Computed values

PET-MAD-S 1.6 (machine-learned potential) run on tetragonal BaAuIn2Si (barium gold indium silicide) (space group I4mm) (remark: without LO-TO splitting) finished: highest-frequency Γ mode without LO–TO splitting = 287 cm^-1
HSE06 hybrid DFT run on La2Pd2Sn (space group P4/mbm) finished: calculated energy gap = 0.00 eV
DFT (PBEsol) run on monoclinic Zn4HgSeTe4 (space group Cm) finished: polycrystalline transverse sound velocity = 1.883 km/s, elastic Debye temperature θ_D = 206.8 K
vdW-DF-cx run on orthorhombic NbNiSi (niobium nickel silicide) (space group Pnma), (100) slab, 9.3 Å thick finished: density of states N(E) averaged over approximately E_F ± 0.2 eV = 0.718 states/eV per atom
MACE-MPA-0 (machine-learned potential) run on monoclinic intermetallic MnFe3Ni2 (space group C2/m) finished: G_H = 86.61 GPa, Hill Young's modulus E_H = 218.3 GPa, Poisson's ratio (Hill) = 0.260, longitudinal wave velocity of the polycrystalline aggregate = 5.679 km/s, polycrystalline transverse sound velocity = 3.233 km/s, elastic Debye temperature θ_D = 476.1 K
DFT-LDA run on monoclinic TaHf2Se4Te2 (space group C2/m) (remark: doubtful: it includes the strain energy of another functional's geometry) finished: E_f = -0.94 eV per atom
DFT-LDA run on tetragonal intermetallic Sc3Zr (110) surface (space group P4/mmm), 4.5 Å thick finished: workfunction = 2.62 eV
DFT-LDA run on YAl (space group Pm-3m), (110) surface, 5.0 Å film finished: density of states N(E) averaged over approximately E_F ± 0.2 eV = 0.798 states/eV per atom
HSEsol+SOC run on orthorhombic KHg2AlS4 (potassium mercury aluminum sulfide) (space group I222), (100) slab, 12.8 Å thick finished: calculated energy gap = 2.98 eV
DFT (PBEsol) run on L12 PtNi3 (space group Pm-3m), (311) surface, 4.3 Å film finished: workfunction = 5.26 eV
HSE06 hybrid DFT run on trigonal ZnHgSeTe (11-20) surface (space group P3m1), 10.7 Å thick finished: calculated E_g (direct) = 1.473 eV
PBEsol+DMFT run on NiBi4 (space group P4/nbm), (100) surface, 6.5 Å film finished: highest long-lived on-site d-electron moment in the paramagnetic (PM) phase = 0.028 μB, max. instantaneous d moment = 0.950 μB, quasiparticle mass enhancement = 1.049
MS-PBEl run on monoclinic ordered SnS0.2Se0.8 (100) surface (space group C2/m), 12.1 Å thick (remark: doubtful: the cells may differ in a second way, such as a distortion that only some of them made, so their differences needn't come from the stated change) finished: electron affinity χ = 3.91 eV
MACE-MPA-0 (machine-learned potential) run on orthorhombic ordered Mg0.5Cd0.5O (space group Pmmn) finished: mean atomic volume = 11.7 Å³/atom
DFT (PBEsol) run on tetragonal Ag4TeO5 (001) surface (space group I4/m), 3.9 Å thick finished: surface formation energy = 0.60 J/m^2
r²SCAN+D4+SOC run on InGa3P3As (space group Cm), neutral P-on-Ga antisite (site 1 of 4), 32-atom cell finished: calculated largest eigenvalue gap in the neighborhood of the Fermi level = 0.542 eV, calculated gap between the highest occupied and lowest unoccupied levels = 0.497 eV
DFT (PBEsol) run on intermetallic RhAu4, film, in (101) orientation,, slab thickness ca. 10 Å, Miller indices {531} in the underlying cubic lattice, Cu substitution at the outermost Au positions finished: workfunction = 5.13 eV
DFT (PBEsol) run on orthorhombic intermetallic Au2Ag7Sn3 (space group Amm2) finished: lattice parameter a = 9.481 angstrom, lattice parameter b = 3.025 angstrom, c lattice constant = 15.73 angstrom
DFT-LDA run on hexagonal intermetallic WAl5 (space group P6_322), Sb substitutional on W (Sb_W), sublattice concentration 1/8 (remark: doubtful: it includes the strain energy of another functional's geometry) finished: substitution energy = 3.67 eV
r2SCAN meta-GGA run on triclinic Nb5S2 (niobium sulfide) (space group P-1) finished: lattice parameter a = 5.571 angstrom, lattice parameter b = 5.973 angstrom, c lattice constant = 7.475 angstrom
SCAN+rVV10 run on RbGaPH (space group P3m1), Cs substituting for Rb, 1 in 9 finished: calculated largest eigenvalue gap in the neighborhood of the Fermi level = 1.937 eV, calculated gap between the highest occupied and lowest unoccupied levels = 1.937 eV
DFT (PBEsol) run on trigonal calcium digermanide (space group P-3m1), Hf substitutional on Ca (Hf_Ca) (7-fold site), sublattice concentration 1/12 finished: substitution energy = 1.81 eV
BEEF-vdW run on monoclinic PtPdTe4 (platinum palladium telluride) (space group C2/m), (110) slab, 11.9 Å thick (remark: doubtful: it includes the strain energy of another functional's geometry) finished: surface formation energy = 0.65 J/m^2
rMS-RPBEl run on tetragonal intermetallic TiRhCu2 (100) surface (space group I4/mmm), 5.3 Å thick (remark: doubtful: it includes the strain energy of another functional's geometry) finished: surface formation energy = 2.29 J/m^2